DFT results

LDA gives ZrCo3Ge2Si2 (Pm) a density of electronic states g(E) within roughly 0.2 eV on either side of the Fermi level of 0.692 states/eV per atom.
GGA-PBEsol gives trigonal O₂Pu₂S (P3̄m1) (+1.6% uniaxial strain along [0001]) a lattice constant a of 3.795 Å, a cell length c of 6.646 Å, a crystallographic density Dx of 11.06 g cm⁻³, a nearest-neighbor distance averaged over all atoms of 2.398 Å, a shortest S–neighbor distance in the first coordination shell of 2.853 Å and a longest S bond length in the first coordination shell of 2.853 Å. Experimentally, unstrained O2Pu2S (La2O3 type, P-3m1) has a = 3.92, c = 6.76 Å. Experimentally, unstrained O2Pu2S (P-3m1) has a density of 9.95 g/cm³ (X-ray).
LDA gives trigonal Pt₃S₃Se₅Ti (P3m1) a density of electronic states g(E) within roughly 0.4 eV on either side of the Fermi level of 0.323 states/eV per atom.
vdW-DF-cx gives inverse spinel Fe₂MgO₄ (Imma) a density of electronic states g(E) within roughly 0.4 eV on either side of the Fermi level of 0.219 states/eV per atom, a spin polarisation of the electronic states near the Fermi level of 11.21 % and a maximum atom-resolved spin moment of 3.669 μB. Experiment gives Fe2MgO4 (spinel, Fd-3m) an ordered moment of 3.89 μB (for Fe, Fe3+ on tetrahedral A site, 14 mol% Mg on A sites, neutron diffraction).
GGA-PBEsol predicts that hexagonal As₂GeHf₆ (P6̄2m) (P-62m order with 42% unlike pairs) has an atomic volume of 18.7 A^3/atom.
r2SCAN+D4 predicts that C18H8N4O2 (C2/m) (at 4 GPa) (remark: doubtful) has an effective mass of electrons of 1.60 m_0.
HSE predicts that hexagonal intermetallic Co₃Pd (P6̄m2) (spins ferromagnetic) (remark: doubtful: it includes the strain energy of another functional's geometry) has an enthalpy of formation of -0.07 eV per atom.
r²SCAN predicts that tetragonal intermetallic AgNi₆Au (P4/mmm) has a magnetic moment per atom of 0.46 Bohr magnetons per atom.
GGA-PBEsol predicts that hexagonal intermetallic TiCoSn (P6̄2m) has an enthalpy of formation of -0.39 eV per atom.
SevenNet-l3i5 (machine-learned potential) gives trigonal ordered Hf₁.₅Ti₀.₅CSe (P3̄m1) (remark: without LO-TO splitting) a top zone-centre optical mode of 631 cm^-1.
r²SCAN predicts that rhombohedral scandium indium telluride Sc₂InTe (R3̄m) has an atomic volume of 25.3 A^3/atom.
HSE06+D3(BJ) predicts that C8H18N2O4 (C2/m) (at 4.5 GPa) has a computed Eg of 6.57 eV.
HSE gives tetragonal tantalum rhodium silicide Ta₄RhSi (I422) an enthalpy of formation of -0.56 eV per atom.
MACE-MPA-0 (machine-learned potential) predicts that tetragonal intermetallic NiCu₄Al₂ (I4mm) has an atomic volume of 12.7 A^3/atom.
GGA-PBEsol gives CrAg4 (P-1) a magnetic moment per atom of 0.00 Bohr magnetons per atom.
LDA gives tetragonal intermetallic MnPt₃Ni₄ (P4/mmm) (-0.5% biaxial strain in the (001) plane) (remark: not the ground state; doubtful) a MAE (positive for easy axis) of 0.106 meV atom⁻¹, an E_MCA/V (easy axis positive) of 1.420 MJ/m³, a mL (most magnetic element) of 0.008 μB, an energy difference ΔE with respect to the unstrained lattice of -2.605 meV atom⁻¹ and a mean biaxial stress (tension positive) of 2.740 GPa.